Computed values

Q: What does HSE06-D3(BJ)//r2SCAN+rVV10 give for the reaction Si-H* + SiMe3Cl → Si-SiMe3* + HCl (ligand exchange on a hydrogen-ended surface) on Si(100)-(2×1), with one H on each dimer atom (1.18 nm² cell) (remark: not checked against measurements)?
A: The adsorption energy of the reactant before it reacts (negative values mean binding) is -0.43 eV, the reaction energy from separated reactants to separated products is 0.59 eV, the reaction energy ΔE, separated reactants → adsorbed products (before desorption) is 0.55 eV and the energy cost of desorbing the gaseous product from the surface is 0.03 eV.

Q: What does r2SCAN+rVV10 give for the reaction O-MoCl4* + H2 → O-MoHCl3* + HCl (co-reactant's ligand exchange; following O-H* + MoCl5 → O-MoCl4* + HCl; the grafted Mo is bonded to one O of the surface) on α-cristobalite SiO2(101) terminated by 4.9 non-geminal single silanol groups per nm² (1.63 nm² slab cell) (remark: not checked against measurements)?
A: The adsorption energy of the reactant before it reacts (negative values mean binding) is -0.07 eV, the reaction energy from separated reactants to separated products is 0.92 eV, the reaction energy ΔE, separated reactants → adsorbed products (before desorption) is 0.56 eV and the energy cost of desorbing the gaseous product from the surface is 0.36 eV.